rev-vdW-DF2 on r2SCAN+rVV10 geometries gives the reaction Si-N + H2O → Si-OH + H-N of one molecule with one Si-N bond in glassy Hf2Si2O5N2 (at one 1.69 Å bond picked as typical, with the attacked Si bonded to 3 O and 1 N, and the leaving N to 2 Si and 1 Hf at angles of 121° and 139° to the bond) (remark: not checked against measurements; a learned potential made the glass; other bonds change too; the search is unsure in glasses with a metal) an energy of the unreacted molecule adjacent to the bond vs. the isolated molecule and guest-free glass of -0.16 eV. LDA gives monoclinic (P21/c) Hf0.5Zr0.5O2 with Al on 6.25% of the cation sites and compensating vacancies on 1.56% of the O sites (clamped to the polar phase's (001) plane at +1% biaxial strain, in its own lowest orientation, one quasi-random Hf15Zr15Al2O63 cell) (remark: not checked against measurements) a shortest pseudocubic lattice parameter of 5.027 Å, a pseudocubic lattice parameter b_pc, with a_pc ≤ b_pc ≤ c_pc of 5.112 Å and a max(a_pc, b_pc, c_pc) of 5.230 Å. ωB97M-V//ωB97X-D3(BJ) gives the gas-phase proton-transfer reaction RhF6 + N2H4 → Rh(NH2NH)F5 + HF an Eckart transmission coefficient for the highest-energy transition state at 100 °C of 1, an Eckart transmission coefficient for the highest-energy transition state at 200 °C of 1, an Eckart transmission coefficient for the highest-energy transition state at 300 °C of 1 and an Eckart transmission coefficient for the highest-energy transition state at 400 °C of 1. scalar-relativistic ωB97M-V gives an isolated system of one neutral carbon atom and one neutral arsenic atom (lowest-energy state found, classical scattering from the repulsive branch, as a function of c.m. collision energy) (remark: not checked against measurements) a momentum transfer cross-section σ_mt at a collision energy of 100 eV of 2.28 Å², a momentum transfer cross-section σ_mt at a collision energy of 300 eV of 1.25 Å², a momentum transfer cross-section σ_mt at a collision energy of 1000 eV of 0.575 Å² and a momentum transfer cross-section σ_mt at a collision energy of 3000 eV of 0.242 Å².